Calculated properties

## SrCuMnSe<sub>3</sub>(1 1 0) slab (Cmcm), thickness t = 7.5 Å
GGA-PBEsol results
net magnetization: 0.67 Bohr magnetons per atom

## Ta<sub>2</sub>WAl (P4/mmm), Ta<sub>W</sub><sup>0</sup>, 32-atom cell, μ<sub>i</sub> = μ<sub>i</sub>(pure element)
r²SCAN results
formation energy: 0.00 eV

## LaCu<sub>3</sub>Ga<sub>4</sub> (P4/mmm), V<sub>Ga</sub><sup>0</sup>, 32-atom cell, μ<sub>i</sub> = μ<sub>i</sub>(pure element)
HSE results
remark: doubtful: it includes the strain energy of another functional's geometry
formation energy: 1.52 eV

## ZrTeS4 (C2/m), sheet, 3 layers
HSE06+D3 results
theoretical min. direct gap: 1.617 eV